Computed values

We ran the Boltzmann equation for a metal (r2SCAN, scaled by Ziman's formula, with PBEsol's spin-orbit correction) on AuNaGe (space group Pnma, no. 62) (spin-orbit: if heavy) and found that its phonon contribution to the resistivity at 77 K from Ziman's formula with the r2SCAN functional and any spin-orbit coupling (SOC) correction is 5.55 μΩ cm.

When AlCu₂BS₄ (space group I4̄, no. 82) is calculated with HSE06, the calculated minimum direct band gap is 2.98 eV.

We ran r2SCAN+rVV10 on SbAsTe₃ (space group P2₁/m, no. 11) and found that its modulus of rigidity is 16 GPa and its modulus of elasticity is 40 GPa.

When ordered YSe₀.₈S₀.₂ (space group R3̄m, no. 166) is calculated with r2SCAN+rVV10, the calculated electronic band gap is 0.00 eV.